First-principles data

Crystal & Symmetry & Functional & Result \\
\hline
CeGdZn$_{2}$As$_{2}$O$_{2}$ & No. 99 & r²SCAN & 5d-projected electron count per Ce site in the occupied bands 1.3; Ce 5d-band center vs. VBM (occupied states) -5.07 eV; 4f-projected electron count per Ce site in the occupied bands 1.2; Ce 4f-band center vs. VBM (occupied states) -0.57 eV; 5d-projected electron count per Gd site in the occupied bands 1.3; Gd 5d-band center vs. VBM (occupied states) -5.09 eV \\
LaNb$_{8}$O$_{14}$ & No. 55 & r²SCAN & 2p-projected electron count per O site in the occupied bands 4.9; band center ε_2p − E$_{F}$ of occupied O states -6.00 eV \\
Hf$_{3}$Ni$_{2}$RhGa$_{3}$ & No. 189 & r²SCAN & 5d-projected electron count per Hf site in the occupied bands 3.0; band center ε_5d − E$_{F}$ of occupied Hf states -2.62 eV; 3d-projected electron count per Ni site in the occupied bands 8.8; band center ε_3d − E$_{F}$ of occupied Ni states -2.39 eV; 4d-projected electron count per Rh site in the occupied bands 8.3; band center ε_4d − E$_{F}$ of occupied Rh states -2.93 eV \\
Cd$_{2}$OSe & No. 122 & r²SCAN & 4d-projected electron count per Cd site in the occupied bands 9.9; Cd 4d-band center vs. VBM (occupied states) -7.44 eV; 2p-projected electron count per O site in the occupied bands 5.3; O 2p-band center vs. VBM (occupied states) -2.54 eV; 4p-projected electron count per Se site in the occupied bands 5.2; Se 4p-band center vs. VBM (occupied states) -1.70 eV \\
Li3In2(PO4)3 & R-3 & r²SCAN & 2p-projected electron count per O site in the occupied bands 5.0; O 2p-band center vs. VBM (occupied states) -2.52 eV \\
Sr4Ca3Ag2 & C2/m & r²SCAN & 4d-projected electron count per Ag site in the occupied bands 9.9; band center ε_4d − E$_{F}$ of occupied Ag states -5.10 eV \\
Ti$_{3}$TeSe$_{6}$ & No. 164 & r²SCAN+rVV10 & 4p-projected electron count per Se site in the occupied bands 4.4; band center ε_4p − E$_{F}$ of occupied Se states -3.00 eV \\
CuCd$_{2}$GaSe$_{4}$ & No. 121 & r²SCAN+rVV10 & 4p-projected electron count per Ga site in the occupied bands 1.7; 4p-projected electron count per Se site in the occupied bands 4.9; Se 4p-band center vs. VBM (occupied states) -3.12 eV \\